α-cristobalite SiO₂(101) with a single-silanol density of 4.9 nm⁻², band of the O-H stretch of OH bonded to Si (one mode per cell) at the reacting site after the step O-HfCl3* + tBuOH → O-HfCl2(OtBu)* + HCl (earlier: HfCl4 binds at O-H and loses Cl as HCl), 1.6 nm² supercell by r²SCAN+rVV10 (remark: such values missed their lab check in r2SCAN+rVV10; the product may have lower forms) → harmonic frequency 3814 cm-1, fundamental frequency in the Morse oscillator model 3626 cm-1, harmonic wavenumber after deuteration (H → D) 2778 cm-1